First-principles data

orthorhombic Nb2PtNi in Cmmm, #65 | r2SCAN+rVV10 | mean atomic volume: 15.0 A^3/atom
Y2ScInN4 in P4/mmm, -1% biaxial strain in the (001) plane | DFT (r2SCAN) | strain along the (001) plane normal: 0.608 %
moganite (SiO2) in C2/c, #15, +1.5% biaxial strain parallel to (010) | DFT (PBEsol) | low-frequency dielectric constant: 4.5 [experiment: unstrained SiO2 (amorphous, silica glass): static permittivity = 3.8 (298 K)]
rhombohedral Ga6AlBi7 in R3m, #160 | PET-MAD-S 1.6 (machine-learned potential) | mean atomic volume: 32.1 A^3/atom
Pt2NiGa in P4/mmm | DFT (LDA) | mean atomic volume: 13.3 A^3/atom
CaLaAuZn in F-43m | vdW-DF-cx (remark: without LO-TO splitting) | highest phonon wavenumber at q = 0 (without LO–TO splitting): 175 cm⁻¹
rhombohedral BSe in R-3m, #166 | GW (G0W0 from r2SCAN) | theoretical energy gap: 3.14 eV
tetragonal V3Se2 in I4/mmm, #139 | rVV10 | E_form: -0.46 eV per atom